Calculated properties

Within HSE06 on r²SCAN geometries, an O atom (bonded to 2 In and 1 Ga; 3.28 Å from the defect) at interstitial H (charge -1; as a hydroxyl; nearest metals Zn at 2.3 Å, Ga at 2.5 Å, In at 2.7 Å, In at 3.0 Å and Ga at 3.1 Å) in amorphous In-Ga-Zn-O (In:Ga:Zn = 2:3:1) (remark: such values missed their lab check; a learned potential made the glass; it may ionize in a larger cell; metals trap two of the electrons, and in HSE06 such forms are almost never as stable as charge +1; includes a lasting rearrangement of the glass) is found to have a C_Q(¹⁷O) of 5.42 MHz.
Within TASK on r²SCAN+rVV10 geometries, WSe2 (2H polytype, P63/mmc) containing 5.0×10²⁰ Cl atoms per cm³ on 1.56% of its Se lattice sites (periodically doped bulk layered solid, neutral dopants, cell held at the pristine r2SCAN+rVV10 size and shape, no spin-orbit interaction) (remark: not checked against measurements; its carriers are neither clearly free nor bound) is found to have a total moment μ_tot per dopant of 0.70 μ_B, a local spin moment m_Cl of 0.02 μ_B and a magnetic moment on the atoms neighboring Cl of 0.51 μ_B.
the aqueous cleavage of the Si-O bond of Si(CH3)(OH)2-OSiH3 (a cluster model of a low-k organosilicate) by acid hydrolysis with H3O⁺ (2 further explicit waters, etchant at 1 mol/L, associative path) was studied in LC-ωPBE-D3(BJ)/SMD//B3LYP-D4 (remark: this method missed its lab check; probably too high, as the hydronium must stay beside the bond), where its G(reactant complex) − G(separated reactants) at 25 °C equals 20.5 kJ/mol, its ΔG at 25 °C from the separated reactants to the first transition state (Si–O bond formation with hydrogen transfer) equals 83.8 kJ/mol, its free energy ΔG of the reaction intermediate referenced to infinitely separated reactants (adduct, 25 °C) equals 74.7 kJ/mol, its relative Gibbs energy of TS2 (Si-O cleavage and H transfer, 25 °C, separated reactants = 0) equals 89.8 kJ/mol and its relative free energy of the product complex (PC) at 25 °C, with the sum of the isolated reactants set to zero equals 50.2 kJ/mol.
Within harmonic transition-state theory on rev-vdW-DF2, the reaction Ru(CO)4* → Ru(CO)3* + CO* on Ru/Si-terminated CsCl-type RuSi(110) precovered with 6.2 CH3 per nm² (surface cell area 0.97 nm²) (remark: this method missed its lab check on clean surfaces' barriers; the surface itself rearranges; the layer rearranges into a higher form than its reference, and a lower one may exist; no saddle, as the path falls straight to the products; may be too fast, as any rise to the separated fragments isn't counted) is found to have a log10 of the reactive uptake coefficient at 300 °C, excluding site blocking by the layer of 0.0.
Within PBEsol, La-W co-doped m-Hf0.5Zr0.5O2 (P21/c), 6.25 cat% La and 3.12 cat% W (zero external stress, random alloy modelled by one Zr15Hf14La2WO64 SQS) (remark: not checked against measurements) is found to have a total energy difference with respect to the polar Pca2_1 polymorph of -35.0 meV per formula unit.
Within LAK on r²SCAN geometries, a Zn atom (bonded to 4 O; 3.98 Å from the defect) at an O vacancy holding two H (charge +2; as one H on metal and a hydroxyl; the missing O was bonded to 2 In and 1 Zn; nearest metals Zn at 1.9 Å, In at 2.0 Å, In at 2.0 Å, In at 3.2 Å and Zn at 3.9 Å) in a-InZnO (In:Zn = 1:2) (remark: such values missed their lab check; a learned potential made the glass) is found to have a ⁶⁷Zn NQCC (C_Q) of -17.9 MHz.
A substitutional Gd dopant in C (Fd-3m) (neutral charge state, 1 unpaired electron, defect concentration 1 × 10²⁰ cm⁻³) was studied in r²SCAN + T-matrix and Boltzmann transport (remark: this method missed its lab check; leaves out scattering by the defect's spin or reorientation; the force constants are rough; its structure depends on the supercell's size), where its average rate of phonon scattering by defects at 4 THz equals 330 ns⁻¹, its average rate of phonon scattering by defects at 6 THz equals 43 ns⁻¹, its average rate of phonon scattering by defects at 8 THz equals 47 ns⁻¹, its average rate of phonon scattering by defects at 12 THz equals 120 ns⁻¹, its average rate of phonon scattering by defects at 16 THz equals 190 ns⁻¹ and its average rate of phonon scattering by defects at 24 THz equals 160 ns⁻¹.
gaseous ZrCl(OH)3 (name: chlorotrihydroxozirconium) was studied in G0W0@ωB97X-D3(BJ)//ωB97X-D3(BJ) (remark: not checked against measurements), where its binding energy of occupied level 1 counted down from the HOMO, degenerate levels counted once equals 11.2 eV, its binding energy of occupied level 2 counted down from the HOMO, degenerate levels counted once equals 11.7 eV, its binding energy of occupied level 3 counted down from the HOMO, degenerate levels counted once equals 11.9 eV, its binding energy of occupied level 4 counted down from the HOMO, degenerate levels counted once equals 12.2 eV, its binding energy of occupied level 5 counted down from the HOMO, degenerate levels counted once equals 12.6 eV and its binding energy of occupied level 6 counted down from the HOMO, degenerate levels counted once equals 12.9 eV.
The reaction F* + H* → HF (ligand's removal by adsorbed hydrogen; following HF → F* + H*) on clean Ta(110) (1.23 nm² surface cell) was studied in rev-vdW-DF2//r²SCAN+rVV10 (remark: not checked against measurements), where its Ea equals 2.59 eV, its reverse activation barrier measured from the adsorbed final state equals 0.02 eV and its energetic span δE, max(Ej − Ei) with state j after state i, desorption included equals 2.86 eV.
MoSe2 (2H polytype, P63/mmc) containing 6.7×10²⁰ Hf atoms per cm³ on 4.17% of its Mo lattice sites (periodically doped bulk layered solid, neutral dopants, cell held at the pristine r2SCAN+rVV10 size and shape, no spin-orbit interaction) was studied in LAK on r²SCAN+rVV10 geometries (remark: not checked against measurements; its carriers are neither clearly free nor bound), where its VBM energy of the doped crystal relative to the pristine VBM, after alignment at the host cores equals 0.116 eV, its VBM spectral weight equals 86 %, its VBM weight on Hf equals 2.9 %, its shift of the conduction band minimum on doping, referenced to the host atomic cores equals 0.044 eV, its Bloch spectral weight of the CB edge equals 95 % and its projection of the CBM state onto Hf equals 0.2 %.
a bilayer of GaSe-type GaInS2 (S-Ga-In-S from the bottom) on ZrS2 sliding from AbC AccA to AbC BaaB stacking (stacking listed bottom to top, anions in uppercase, layers strained to a common in-plane lattice constant) was studied in LDA (remark: not checked against measurements; the LDA lacks long-range dispersion), where its interlayer binding energy (in AbC AccA stacking) equals 10.62 meV/Å².
The band of the wag of CH2 bonded to C and O (the higher in wavenumber of 2 such; one mode per cell) at the reacting site after the step O-HfCl3* + glycol → O-HfCl2(OCH2CH2OH)* + HCl (earlier: HfCl4 binds at O-H and loses Cl as HCl) on (101) surface of α-cristobalite SiO2 with 4.9 Q³ silanols/nm² (cell area 1.6 nm²) was studied in r²SCAN+rVV10 (remark: such values missed their lab check in r2SCAN+rVV10; the product may have lower forms), where its harmonic frequency equals 1418 cm-1 and its harmonic frequency with H replaced by D equals 1223 cm-1.
Within harmonic transition-state theory on optB88-vdW//rev-vdW-DF2, the reaction Ru(EtCp)2* → Ru(cyclo[C(CHCH3)CHCHCHCH])(EtCp)* + H* on Al-terminated RuAl(100) precovered with 1.9 (EtCp) per nm² (surface cell area 1.61 nm²) (remark: the same calculation in rev-vdW-DF2 missed its lab check on clean surfaces' barriers; the layer has a lower arrangement that the search missed; the layer rearranges into a higher form than its reference, and a lower one may exist; the search may have missed a lower arrangement of the layer; may be too fast, as any rise to the separated fragments isn't counted) is found to have a log₁₀ of the forward rate constant kf (s⁻¹) at 200 °C of -4.0, a log₁₀ of the forward rate constant kf (s⁻¹) at 300 °C of -1.1, a log₁₀ of the forward rate constant kf (s⁻¹) at 400 °C of 0.9 and a log10 of the reactive uptake coefficient at 300 °C, excluding site blocking by the layer of -8.9.
The reaction Pb(CH3)* + F* + CH4(g) → Pb(CH3)2* + HF(g) at a top Pb atom (originally bonded to 7 F) on β-PbF2 (111) surface (1.35 nm² surface cell) was studied in r²SCAN+rVV10 (remark: not checked against measurements; may include a rearrangement of the surface), where its ligand uptake energy (negative = exothermic) equals 2.68 eV.
Within r²SCAN+rVV10, the etch step *GaF + HF(g) → *GaF-F + H (on 1 O), where F is shared with Ga (HF splitting its H-F bond; once the site has reacted with 1 HF) on pristine (010) facet of β-phase Ga2O3 (1.37 nm² surface cell) (remark: the surface is metastable, as it has a lower form) is found to have a highest occupied level of the slab relative to the vacuum level before reaction of -6.53 eV and a position of the slab's lowest empty level prior to reaction, with the vacuum level set to zero of -4.67 eV.
Within r²SCAN ΔSCF on HSE06 geometries, an N atom (bonded to 2 Si at 1.72 to 1.77 Å and 1 Ga at 1.97 Å; 0.0 Å from the defect's centre; 1.3 Å into the amorphous Si3N4 from the interface at the Ga face (0001) of GaN) at an N dangling bond (backed by two Si and one Ga) (charge -1; 1.3 Å into the amorphous Si3N4 from the interface at the Ga face (0001) of GaN) in a stack of Si3N4/GaN structure with polar interfaces (remark: atoms' shifts narrowly missed their lab check; one small model of the interface) is found to have a N 1s CLS vs. the same atom with the defect absent of -2.06 eV.